First-principles data

| formula | system | functional | remark | ECN of cation layer 1 from the P+ surface | ECN of cation layer 2 from the P+ surface | ECN of cation layer 3 from the P+ surface | ECN of cation layer 4 from the P+ surface | ECN of cation layer 5 from the P+ surface | ECN of cation layer 6 from the P+ surface |
|---|---|---|---|---|---|---|---|---|---|
| Pca2_1 Hf₀.₅Zr₀.₅O₂ (011) slab in vacuum (8 cation layers) | polar axis c, Hf and Zr in alternate planes, with 1 × (3 O replaced by 2 N) on each face per 37 Å² cell | r2SCAN+rVV10 | not checked against measurements | 4.7 | 6.2 | 6.8 | 6.8 | 6.4 | 6.6 |